DFT results

With SevenNet-l3i5+D3(BJ) (machine-learned potential), we obtain for a neutral native sodium interstitial in Na2RhF6 (sodium rhodium fluoride) [P-31m, no. 162] (27-atom cell, from the pure elements) a formation energy of -4.08 eV.
With HSE06, we obtain for a neutral calcium antisite on the magnesium site in intermetallic CaMg3Bi3 [R-3, no. 148] (28-atom cell, from the pure elements) (remark: doubtful: it includes the strain energy of another functional's geometry) a formation energy of -0.34 eV.
With GAM, we obtain for a neutral palladium monovacancy (site 2 of 5) in intermetallic MgPd14In [P4/mmm, no. 123] (32-atom cell, from the pure elements) (remark: doubtful: it includes the strain energy of another functional's geometry) a formation energy of 1.17 eV.
Calculations on a neutral zinc monovacancy (next to 6 Pt, 2 Rh and 4 Zn) in intermetallic RhPt5Zn6 [P2/m, no. 10] (24-atom cell, from the pure elements) with PET-OMAD-S (machine-learned potential) yield a formation energy of 2.34 eV.
Calculations on a neutral germanium antisite on the silicon site (next to 4 Si) in SnGe2Si5 [P-42m, no. 111] (32-atom cell, from the pure elements) with OFR2 (remark: doubtful: it includes the strain energy of another functional's geometry) yield a formation energy of -0.01 eV.
With PBEsol, we obtain for a neutral native mercury interstitial in Cd2HgZn3S6 (cadmium mercury zinc sulfide) [Pm, no. 6] (24-atom cell, from the pure elements) a formation energy of 2.73 eV.
Calculations on a neutral tungsten monovacancy in tungsten tetraboride [P63/mmc, no. 194] (40-atom cell, W-rich) with r2SCAN yield a formation energy of 6.00 eV.
Calculations on a neutral hydrogen monovacancy in Ca5Ge3H [I4/mcm, no. 140] (36-atom cell, from the pure elements) with PBEsol (remark: doubtful: it relaxed to a cell whose proportions differ from the given one's by over 8%) yield a formation energy of 0.69 eV.
With HSE06, we obtain for a neutral Bi vacancy in a sheet of CaBi2S4 (28-atom cell, from the pure elements) (remark: doubtful: a reported test of magnetic order or of stability may not show what is said of it) a formation energy of 2.63 eV.
Calculations on a neutral fluorine monovacancy in YLuF6 (yttrium lutetium fluoride) [Fm-3m, no. 225] (32-atom cell, from the pure elements) with SevenNet-0 (machine-learned potential) yield a formation energy of 5.83 eV.
With r²SCAN+rVV10, we obtain for a neutral boron interstitial defect in Ti2Ni9Sb (titanium nickel antimonide) [P4/mmm, no. 123] (48-atom cell, from the pure elements) a formation energy of 0.21 eV.
Calculations on a neutral samarium monovacancy in KNaSmNbO5 [P4/nmm, no. 129] (36-atom cell, from the pure elements) with PET-OMat-S (machine-learned potential) yield a formation energy of 12.44 eV.